Calculated properties

P (Cmce), black-phosphorus-type structure, axes a < c < b, in tension along [100], other stresses relaxed by r2SCAN+rVV10 => Young's modulus (at small strain) 181 GPa